Al(N(CH3)2) adsorbed on Al-terminated θ-CuAl2(001) by rev-vdW-DF2 -> minimum bond length from adsorbed-species aluminum to surface copper 2.59 angstrom, d_min(Al_ads-Al_surf) 2.66 angstrom, minimum bond length from adsorbed-species nitrogen to surface aluminum 2.02 angstrom, Al-N bond length of the adsorbed species 2.01 angstrom, C-N bond length of the adsorbed species 1.48 angstrom